rhombohedral Co3PdFe3 (space group R3) by PBE → net moment 1.87 μB per atom
PtNi5 (space group P2/m), +2.25% uniaxial strain along [010], other dimensions held by PBE → net moment 0.60 μB per atom